DFT results

[DFT-HSE06] an O vacancy with added N near the interface of orthorhombic Hf0.5Zr0.5O2(100) on amorphous SiO2, 0.3 Å into the orthorhombic Hf0.5Zr0.5O2 from interface 1 (remark: one site in one model; a metastable level; this method missed its lab check): E(0/-1) − Ev, orthorhombic Hf0.5Zr0.5O2 = 2.13 eV